DFT results

r2SCAN gives the (11-20) surface of Ti$_2$FeCoSb$_2$ (R3m) (6.2-Å-thick slab) (remark: doubtful) an ionization potential of 4.17 eV.
HISS gives the (110) surface of MgSO$_4$ (I4$_1$/amd) (11.6-Å-thick slab) an ionization potential of 10.05 eV.